First-principles data

Formula & Symmetry & Theory & Remark & Calculated bandgap energy [eV] \\
\hline
BaNbP$_{2}$O$_{8}$ & C2/m & WC & doubtful: a missing or small moment may come from starting with too little spin, or none & 0.0 \\